Computed values

## c-In₂O₃, Bi_{In} center, on the 24d site with 6 O neighbours at a mean 2.19 Å
r²SCAN results
unpaired electrons (charge +2): 0.0
unpaired electrons (charge +1): 1
unpaired electrons (charge 0): 0.0
local moment on the Bi atom (charge +1, in its PAW sphere): 0.12 μB

## ScAl₇N₈ (Cm), Mo_{Al} center, an ordered alloy, on the 2a site with 4 N neighbours at a mean 1.91 Å
r²SCAN results
remark: the spin is unsure
unpaired electrons (charge +3): 0.0
unpaired electrons (charge +2): 1
unpaired electrons (charge +1): 2
unpaired electrons (charge 0): 3
unpaired electrons (charge -1): 4
unpaired electrons (charge -2): 3

## baddeleyite (ZrO₂), Clᵢ center
r²SCAN results
remark: the spin is unsure; a lower state may be missing
unpaired electrons (charge +3): 0.0
unpaired electrons (charge +1): 0.0
unpaired electrons (charge 0): 1
unpaired electrons (charge -1): 0.0
local moment on the Cl atom (charge 0, in its PAW sphere): 0.17 μB

## tetragonal BaTiO₃ (P4mm), Fᵢ center
r²SCAN results
remark: the perfect host is probably unstable at 0 K; the spin is unsure; a lower state may be missing
unpaired electrons (charge +1): 0.0
unpaired electrons (charge -1): 0.0

## molybdenite (MoS₂) (P6₃/mmc), Ba_{Mo} center
r2SCAN+rVV10 results
remark: the spin is unsure
unpaired electrons (charge +1): 1
unpaired electrons (charge -2): 2
local moment on the Ba atom (charge +1, in its PAW sphere): 0.01 μB
local moment on the Ba atom (charge -2, in its PAW sphere): 0.05 μB

## zinc-blende GeSi (F-43m), Cu on Si's site
r²SCAN results
remark: the spin is unsure
unpaired electrons (charge 0): 1
unpaired electrons (charge -1): 0.0
unpaired electrons (charge -2): 1
local moment on the Cu atom (charge -2, in its PAW sphere): 0.14 μB

## HfZrO₄ (Cmmm), Asᵢ center
r²SCAN results
remark: the spin is unsure; a lower state may be missing; the guest may have taken a host atom's site
unpaired electrons (charge +3): 0.0

## alpha-quartz SiO2 (P3221), Se on O's site
r²SCAN results
unpaired electrons (charge +2): 0.0
unpaired electrons (charge +1): 1
unpaired electrons (charge 0): 0.0
unpaired electrons (charge -2): 0.0
local moment on the Se atom (charge +1, in its PAW sphere): 0.53 μB

## ZnInGaO₄ (R3m), Ir_{Zn} center
r²SCAN results
remark: the spin is unsure
unpaired electrons (charge +3): 0.0
unpaired electrons (charge +2): 1
unpaired electrons (charge +1): 2
local moment on the Ir atom (charge +2, in its PAW sphere): 0.62 μB
local moment on the Ir atom (charge +1, in its PAW sphere): 1.35 μB

## 2H-MoSe2 (P63/mmc), In on Mo's site
r2SCAN+rVV10 results
remark: the spin is unsure
unpaired electrons (charge +1): 0.0
unpaired electrons (charge -2): 1
local moment on the In atom (charge -2, in its PAW sphere): 0.00 μB

## InP, Si_{P} center
r2SCAN+rVV10 results
unpaired electrons (charge 0): 1
unpaired electrons (charge -1): 0.0
local moment on the Si atom (charge 0, in its PAW sphere): 0.08 μB

## cubic BAs (F-43m), H on As's site
r²SCAN results
unpaired electrons (charge +1): 1
unpaired electrons (charge -1): 1
local moment on the H atom (charge -1, in its PAW sphere): 0.00 μB

## ferroelectric orthorhombic HfO₂, Pd_{Hf} center
r²SCAN results
remark: the spin is unsure
unpaired electrons (charge +2): 0.0
unpaired electrons (charge +1): 1
unpaired electrons (charge 0): 0.0
unpaired electrons (charge -1): 1
unpaired electrons (charge -3): 1
unpaired electrons (charge -4): 0.0

## rutile TiO₂, Au_{Ti} center
r²SCAN results
remark: the spin is unsure
unpaired electrons (charge +1): 0.0
unpaired electrons (charge -1): 0.0
unpaired electrons (charge -2): 1
unpaired electrons (charge -3): 0.0
local moment on the Au atom (charge -2, in its PAW sphere): 0.47 μB

## Dy₂O₃ (Ia-3), Moᵢ center
r²SCAN results
remark: the spin is unsure; a lower state may be missing
unpaired electrons (charge +6): 0.0
unpaired electrons (charge +5): 1
unpaired electrons (charge +4): 2
unpaired electrons (charge +3): 3
unpaired electrons (charge +2): 2
unpaired electrons (charge +1): 1

## InAl₇N₈ (Cm), Hf_{Al} center, an ordered alloy, on the 4b site with 4 N neighbours at a mean 1.89 Å
r²SCAN results
remark: a lower state may be missing
unpaired electrons (charge +1): 0.0
unpaired electrons (charge 0): 1

## Al₇BN₈ (Cm), Asᵢ center, an ordered alloy
r²SCAN results
remark: the spin is unsure; a lower state may be missing
unpaired electrons (charge -3): 0.0
local moment on the As atom (charge +2, in its PAW sphere): 0.21 μB
local moment on the As atom (charge 0, in its PAW sphere): 0.32 μB
local moment on the As atom (charge -2, in its PAW sphere): 0.03 μB

## GaAs, Cr_{Ga} center
r²SCAN results
unpaired electrons (charge +1): 2
unpaired electrons (charge 0): 3
unpaired electrons (charge -1): 4
local moment on the Cr atom (charge +1, in its PAW sphere): 2.64 μB
local moment on the Cr atom (charge 0, in its PAW sphere): 2.95 μB
local moment on the Cr atom (charge -1, in its PAW sphere): 3.25 μB

## cuprite (Cu₂O), Ti_{Cu} center
r²SCAN results
remark: the spin is unsure
unpaired electrons (charge +2): 1
local moment on the Ti atom (charge +2, in its PAW sphere): 0.57 μB

## diamond (C), Ag_{C} center
r²SCAN results
remark: the spin is unsure
unpaired electrons (charge +2): 1
unpaired electrons (charge 0): 3
unpaired electrons (charge -1): 2
unpaired electrons (charge -2): 1
local moment on the Ag atom (charge +2, in its PAW sphere): 0.21 μB
local moment on the Ag atom (charge 0, in its PAW sphere): 0.68 μB

## GaN, Sr_{Ga} center
r²SCAN results
remark: the spin is unsure
unpaired electrons (charge +1): 2
unpaired electrons (charge 0): 1
unpaired electrons (charge -1): 0.0
local moment on the Sr atom (charge +1, in its PAW sphere): 0.14 μB

## alpha-AlF3 (R-3c), Mg on Al's site
r²SCAN results
unpaired electrons (charge 0): 1
unpaired electrons (charge -1): 0.0

## α-Al₂O₃ (R-3c), Feᵢ center
r²SCAN results
remark: a lower state may be missing
unpaired electrons (charge +4): 2
unpaired electrons (charge +3): 1
unpaired electrons (charge +2): 0.0
unpaired electrons (charge +1): 3
unpaired electrons (charge 0): 2
unpaired electrons (charge -2): 2

## zinc-blende ZnSe (F-43m), W on Zn's site
r²SCAN results
remark: the spin is unsure
unpaired electrons (charge +2): 2
local moment on the W atom (charge +2, in its PAW sphere): 1.61 μB